DFT results

- m-HfO2, defect pair of a lithium interstitial and lutetium replacing hafnium, minimum-energy configuration at every charge state: DFT-r2SCAN (remark: not checked against measurements) lowest principal elastic dipole moment at charge 0 (positive sign: defect expands the lattice) 3.8 eV, intermediate principal elastic dipole component, charge 0 (sign convention: positive = expansive) 8.0 eV, maximum eigenvalue of the elastic dipole tensor P_ij for q = 0 (positive = expansive) 13.3 eV
- In-Ga-O in the amorphous phase (In:Ga at. ratio 2:1), O atom (neighbours Ga at 1.84 Å (which has 4 O), In at 2.10 Å (5 O), In at 2.11 Å (5 O)), no defects, quench #8: r2SCAN ΔSCF (remark: not checked against measurements; a learned potential made the glass) ΔE_B(O 1s) with respect to the pristine-film O average 0.06 eV
- the aqueous cleavage of the Si-O bond of SiF3-OZr(OH)3 (a cluster model of a silicate of Zr) by OH⁻, 3 further explicit waters, etchant at 1 mol/L, associative path: ωB97M-V/SMD//B3LYP-D4 (remark: this method missed its lab check; the change with temperature is unreliable; the metal has fewer neighbors than in many solids, so may react far more easily than its film; the metal may hold too few waters; forms with a further bridge, which can be much lower, were left out) Δ‡G at 80 °C (greatest increase from the reactants or any preceding local minimum) 45.5 kJ/mol, lg(k/s⁻¹) per bond from Eyring theory at 80 °C and c(etchant) = 1 mol/L 6.1
- adsorbed W monomer on O-modified Rh(111) (¼ ML O): RPBE (remark: not checked against measurements; the adatom is metastable, as it's lower once it enters or rearranges the surface; it may sink or react before it hops; the added element's arrangement is assumed) ΔE_hop, easy direction 0.233 eV
- atomic N adsorbed on zinc-blende ZnS(110), with one H2S for each top Zn, a third of them split into SH and H, coverage 0.82 per nm²: r2SCAN+rVV10 (remark: not checked against measurements; the surface is metastable, as it has a lower form; at best metastable, as a reacted form is lower in r2SCAN+rVV10) binding energy to the surface (negative if bound) -2.11 eV, adsorption energy E_ads, with ½ E(N2) as the adsorbate reference 2.69 eV
- hydroxylated α-cristobalite SiO2(101) (single silanols, 4.9 OH/nm²), band of the bend of OH bonded to Si (mixed with the Si-O stretch of OH bonded to Si; motion of the slab's own bonds; the 2nd highest in wavenumber of 3 such; one mode per cell) at the reacting site after the step Ta-O-H* + HfCl4 → Ta-O-HfCl3* + HCl (earlier: TaCl5 binds at O-H and loses Cl as HCl, then H2O replaces the grafted group's Cl with OH, releasing HCl (four times)), in-plane cell area of 1.6 nm²: r2SCAN+rVV10 (remark: not checked against measurements; the product may have lower forms) integrated IR absorption intensity per cell, polarised along the surface normal 14 km/mol
- amorphous In-Ga oxide (In:Ga = 1:2), Ga atom (neighbours O at 1.84, 1.88, 1.95 and 1.97 Å; H at 1.80 Å; nearest metal Ga at 2.76 Å; 1.8 Å from the defect) at interstitial H (charge -1; as H on metal; nearest metals Ga at 1.8 Å, In at 2.0 Å, In at 2.1 Å, Ga at 3.0 Å and Ga at 3.6 Å): HSE06 ΔSCF on r2SCAN geometries (remark: not checked against measurements; a learned potential made the glass; usually not the lowest form at this charge; without the cell's charged background, about 0.2 eV higher per unit of positive charge) ΔE_B(Ga 2p) with respect to the pristine-film Ga average 0.05 eV
- Mo(CO)6 adsorbed on bare Ta(110), coverage 0.81 per nm², intact: r2SCAN+rVV10 shortest bond length between an Mo atom of the adsorbate and an Ta atom of the surface 2.76 Å, shortest bond length between an C atom of the adsorbate and an Ta atom of the surface 2.10 Å, shortest bond length between an O atom of the adsorbate and an Ta atom of the surface 2.23 Å, maximum adsorption-induced Mo–C bond length change 0.279 Å, maximum adsorption-induced C–O bond length change 0.252 Å
- In-Ga-O in the amorphous phase (In:Ga at. ratio 1:5), O atom (neighbours Ga at 1.85 Å (which has 4 O), Ga at 1.97 Å (5 O), In at 2.07 Å (4 O)), pristine, quenched model 7, 1 eV broadening, energies calibrated against the measured ZnO peak: r2SCAN with a full core hole (remark: such values missed their lab check; a learned potential made the glass) E_onset (O K-edge, σ = 0.25 Mb) 531.73 eV, centroid energy of the O K-edge absorption spectrum between 528 and 548 eV 538.58 eV, location of the 1st of 2 maxima in the O K-edge absorption cross-section 534.7 eV, photon energy of O K-edge absorption peak 2 of 2 539.0 eV
- rock-salt MgO, lithium replacing magnesium: DD-RSH-CAM Δr(Li) from the lattice site, q = +1 0.37 Å
- a single In adatom on Si(100)-(2×1), with one Cl on each dimer atom: DFT-PBEsol (remark: the same calculation in r2SCAN+rVV10 missed its lab check on metal adatoms) adatom adsorption energy E_ads (gas-phase atom as zero, negative if bound) -2.012 eV
- SiH2I2 adsorbed on Si-terminated C54-TiSi2(111) precovered with 4.4 CH3CH(CH3)O per nm², 1.36 nm² cell: RPBE//rev-vdW-DF2 (remark: the same calculation in rev-vdW-DF2 missed its lab check on clean surfaces; the surface itself rearranges; the layer rearranges into a lower form than its reference; an adsorbed state may be short-lived; a pose with a barely broken bond is lower; it may split as it lands; the search may have missed a lower arrangement of the layer; it binds differently on the clean surface) adsorption energy penalty vs. the clean surface (positive = weaker binding) -0.15 eV